A (11$\bar{2}$0) slab of Pb$_2$CdSnTe$_4$ (lead cadmium tin telluride) (space group R3m) (11.2 Å film) was studied in HSE, where its ionization potential equals 4.99 eV.

A (101) slab of K$_2$SCl$_4$Br$_2$ (space group I4/m) (17.0 Å film) was studied in HSEsol, where its ionization potential equals 6.69 eV.

Within HISS, a (100)-oriented BaCoO8Te2 surface (space group C2/m, #12) (thickness t = 4.2 Å) (remark: doubtful) is found to have an ionization potential of 7.41 eV.

Within HISS, a (100)-oriented Cs2HgSnTe4 surface (space group I-42m, #121) (thickness t = 4.5 Å) is found to have an ionization potential of 5.68 eV.

Within HSE, a 2D sheet of SrO$_4$Cl$_2$ is found to have an ionization potential of 5.80 eV.

Within GGA-PBEsol, a (110) slab of Na$_5$Cl$_4$Br (space group C2/m) (3.8 Å film) is found to have an ionization potential of 6.48 eV.

A (110) slab of In$_2$GaAlS$_6$ (indium gallium aluminum sulfide) (space group C2/c) (8.3 Å film) was studied in r²SCAN+rVV10, where its ionization potential equals 6.43 eV.

Within r²SCAN+rVV10, N substituting for S (site 2 of 3) in a sheet of Sn5S6Se4 (1 in 12) (remark: doubtful) is found to have an ionization potential of 6.43 eV.